Simulation summary

Crystal	Symmetry	Case	Functional	Remark	Result
SC16 GaAs	Pa-3	+1.5% biaxial strain in the (111) plane	PBEsol+D3(BJ)	-	strain energy Es 4.119 meV atom⁻¹; mean in-plane stress σ∥ (positive = tensile) 2.164 GPa
YIrGa5	P4/mmm	-	DFT-PBEsol	-	electronic density of states near the Fermi level (within about 0.2 eV) 0.278 states/eV per atom; G_Hill 50.41 GPa; E_VRH 129.8 GPa; second-order elastic constant C11 184.1 GPa; second-order elastic constant C12 43.88 GPa; second-order elastic constant C13 71.93 GPa
Nb1 O4 W1	No. 6	-	HISS	-	calculated band-gap energy 0.00 eV
Ga1 Nb1	No. 63	-	DFT-r2SCAN	-	room-temperature resistivity 22.0 uOhm cm
Al4 Co1 Ni1	No. 10	-	DFT-HSE06	-	volume per atom 12.7 Å³/atom
Hf3ZrSe8	P-3m1	-	SevenNet-l3i5 (machine-learned potential)	doubtful: it includes the strain energy of another functional's geometry	E_form -1.33 eV atom⁻¹
Co6 Ga1 Si4 Zn1	No. 191	-	DFT-r2SCAN	-	net magnetization 0.24 μ_B/atom
Au1 In1 S2	No. 122	at the lattice parameters of AgInS₂	SCAN	-	calculated band-gap energy 0.00 eV
barium calcium tungstate	No. 12	-2% [001] uniaxial strain	DFT-r2SCAN	-	longest Ba–neighbour distance in the first coordination sphere 3.098 angstrom; average lateral strain 0.610 %
Cs1 I2 Na1	No. 129	-	r²SCAN+D4	-	minimum optical phonon frequency ω_min at the Γ point (imaginary modes negative) 17.93 cm^-1; mean electronic dielectric constant ε∞ 2.780; mean long-wavelength refractive index 1.667; birefringence Δn (ne − no) -0.008
Pt1 S3 Se3 Sn2	No. 8	pressurized to 1 GPa	r²SCAN+rVV10	-	minimum optical phonon frequency ω_min at the Γ point (imaginary modes negative) 56.36 cm^-1
N8 Si3 Sn3	No. 166	-	HSE06+BSE	-	real part of the complex refractive index at 589 nm with excitonic effects 2.548